Computed values

According to hybrid DFT (HSE06), interstitial H near the interface of Si3N4 with GaN of either polarity (a-Si3N4/GaN(0001) (Ga face) interface 1, 2.7 Å into the a-Si3N4, 1 N bonded at q = +2, 1 Si bonded at q = -1) (remark: one site in one model; shallow levels aren't counted; the defect moves or rebonds away from this site; its depth differs with its charge) has a stable charge with the Fermi level at the VBM of GaN of 1 e and a stable charge with the Fermi level at the CBM of GaN of -1 e.